We ran binary-encounter-Bethe (BEB) theory on Hartree-Fock orbitals with an ωB97M-V threshold on gaseous AlCl2(NH3) (name: amminedichloroaluminium) (remark: not checked against measurements) and found that its Maxwellian-averaged ionization rate coefficient at an electron temperature of 2 eV is 7.8e-16 m³/s, its Maxwellian-averaged ionization rate coefficient at an electron temperature of 3 eV is 4.4e-15 m³/s, its Maxwellian-averaged ionization rate coefficient at an electron temperature of 5 eV is 2.3e-14 m³/s and its Maxwellian-averaged ionization rate coefficient at an electron temperature of 10 eV is 1e-13 m³/s.
When gaseous Se(vinyl) (name: vinylselenium) is calculated with binary-encounter-Bethe (BEB) theory on Hartree-Fock orbitals with an ωB97M-V threshold (remark: not checked against measurements), the Maxwellian-averaged ionization rate coefficient at an electron temperature of 2 eV is 4.3e-16 m³/s, the Maxwellian-averaged ionization rate coefficient at an electron temperature of 3 eV is 2.9e-15 m³/s, the Maxwellian-averaged ionization rate coefficient at an electron temperature of 5 eV is 1.6e-14 m³/s and the Maxwellian-averaged ionization rate coefficient at an electron temperature of 10 eV is 7.2e-14 m³/s.
When gaseous Sn(O2CH) (name: (formato)tin) is calculated with binary-encounter-Bethe (BEB) theory on Hartree-Fock orbitals with an ωB97M-V threshold (remark: not checked against measurements), the Maxwellian-averaged ionization rate coefficient at an electron temperature of 2 eV is 9.2e-16 m³/s, the Maxwellian-averaged ionization rate coefficient at an electron temperature of 3 eV is 4.3e-15 m³/s, the Maxwellian-averaged ionization rate coefficient at an electron temperature of 5 eV is 1.8e-14 m³/s and the Maxwellian-averaged ionization rate coefficient at an electron temperature of 10 eV is 7e-14 m³/s.
When gaseous Ga(tBu)2 (name: bis(tert-butyl)gallium) is calculated with binary-encounter-Bethe (BEB) theory on Hartree-Fock orbitals with an ωB97M-V threshold (remark: not checked against measurements), the Maxwellian-averaged ionization rate coefficient at an electron temperature of 2 eV is 1.2e-15 m³/s, the Maxwellian-averaged ionization rate coefficient at an electron temperature of 3 eV is 6.7e-15 m³/s, the Maxwellian-averaged ionization rate coefficient at an electron temperature of 5 eV is 3.6e-14 m³/s and the Maxwellian-averaged ionization rate coefficient at an electron temperature of 10 eV is 1.7e-13 m³/s.
We ran binary-encounter-Bethe (BEB) theory on Hartree-Fock orbitals with an ωB97M-V threshold on gaseous SbH2(SMe) (name: dihydrido(methanethiolato)antimony) (remark: not checked against measurements) and found that its Maxwellian-averaged ionization rate coefficient at an electron temperature of 2 eV is 6.3e-16 m³/s, its Maxwellian-averaged ionization rate coefficient at an electron temperature of 3 eV is 4.3e-15 m³/s, its Maxwellian-averaged ionization rate coefficient at an electron temperature of 5 eV is 2.3e-14 m³/s and its Maxwellian-averaged ionization rate coefficient at an electron temperature of 10 eV is 1e-13 m³/s.
When gaseous SiHBr3 (name: tribromosilane) is calculated with binary-encounter-Bethe (BEB) theory on Hartree-Fock orbitals with an ωB97M-V threshold (remark: not checked against measurements), the Maxwellian-averaged ionization rate coefficient at an electron temperature of 2 eV is 3.1e-16 m³/s, the Maxwellian-averaged ionization rate coefficient at an electron temperature of 3 eV is 3e-15 m³/s, the Maxwellian-averaged ionization rate coefficient at an electron temperature of 5 eV is 2.1e-14 m³/s and the Maxwellian-averaged ionization rate coefficient at an electron temperature of 10 eV is 1.1e-13 m³/s.
We ran binary-encounter-Bethe (BEB) theory on Hartree-Fock orbitals with an ωB97M-V threshold on gaseous Mn(iPr-amd) (name: (N,N'-diisopropylacetamidinato)manganese) (remark: not checked against measurements; Hartree-Fock's electronic state may differ from DFT's) and found that its Maxwellian-averaged ionization rate coefficient at an electron temperature of 2 eV is 2e-15 m³/s, its Maxwellian-averaged ionization rate coefficient at an electron temperature of 3 eV is 9.1e-15 m³/s, its Maxwellian-averaged ionization rate coefficient at an electron temperature of 5 eV is 4.3e-14 m³/s and its Maxwellian-averaged ionization rate coefficient at an electron temperature of 10 eV is 1.9e-13 m³/s.
When gaseous nBu (name: butyl radical) is calculated with binary-encounter-Bethe (BEB) theory on Hartree-Fock orbitals with an ωB97M-V threshold (remark: not checked against measurements), the Maxwellian-averaged ionization rate coefficient at an electron temperature of 2 eV is 2.7e-16 m³/s, the Maxwellian-averaged ionization rate coefficient at an electron temperature of 3 eV is 2e-15 m³/s, the Maxwellian-averaged ionization rate coefficient at an electron temperature of 5 eV is 1.3e-14 m³/s and the Maxwellian-averaged ionization rate coefficient at an electron temperature of 10 eV is 7.1e-14 m³/s.
When gaseous AlMe3(OMe2) (name: (dimethyl ether)trimethylaluminium) is calculated with binary-encounter-Bethe (BEB) theory on Hartree-Fock orbitals with an ωB97M-V threshold (remark: not checked against measurements), the Maxwellian-averaged ionization rate coefficient at an electron temperature of 2 eV is 6.2e-16 m³/s, the Maxwellian-averaged ionization rate coefficient at an electron temperature of 3 eV is 4.5e-15 m³/s, the Maxwellian-averaged ionization rate coefficient at an electron temperature of 5 eV is 2.7e-14 m³/s and the Maxwellian-averaged ionization rate coefficient at an electron temperature of 10 eV is 1.4e-13 m³/s.
We ran binary-encounter-Bethe (BEB) theory on Hartree-Fock orbitals with an ωB97M-V threshold on gaseous TiCl3(OCH2CF3) (name: trichloro(2,2,2-trifluoroethoxo)titanium) (remark: not checked against measurements; Hartree-Fock's electronic state may differ from DFT's) and found that its Maxwellian-averaged ionization rate coefficient at an electron temperature of 2 eV is 1.5e-16 m³/s, its Maxwellian-averaged ionization rate coefficient at an electron temperature of 3 eV is 1.8e-15 m³/s, its Maxwellian-averaged ionization rate coefficient at an electron temperature of 5 eV is 1.6e-14 m³/s and its Maxwellian-averaged ionization rate coefficient at an electron temperature of 10 eV is 1e-13 m³/s.
When gaseous AlMe2(SiMe3) (name: dimethyl(trimethylsilyl)aluminium) is calculated with binary-encounter-Bethe (BEB) theory on Hartree-Fock orbitals with an ωB97M-V threshold (remark: not checked against measurements), the Maxwellian-averaged ionization rate coefficient at an electron temperature of 2 eV is 7.3e-16 m³/s, the Maxwellian-averaged ionization rate coefficient at an electron temperature of 3 eV is 5.1e-15 m³/s, the Maxwellian-averaged ionization rate coefficient at an electron temperature of 5 eV is 3.1e-14 m³/s and the Maxwellian-averaged ionization rate coefficient at an electron temperature of 10 eV is 1.6e-13 m³/s.
We ran binary-encounter-Bethe (BEB) theory on Hartree-Fock orbitals with an ωB97M-V threshold on gaseous GeH2(OMe)2 (name: dimethoxygermane) (remark: not checked against measurements) and found that its Maxwellian-averaged ionization rate coefficient at an electron temperature of 2 eV is 2.1e-16 m³/s, its Maxwellian-averaged ionization rate coefficient at an electron temperature of 3 eV is 1.9e-15 m³/s, its Maxwellian-averaged ionization rate coefficient at an electron temperature of 5 eV is 1.3e-14 m³/s and its Maxwellian-averaged ionization rate coefficient at an electron temperature of 10 eV is 7.7e-14 m³/s.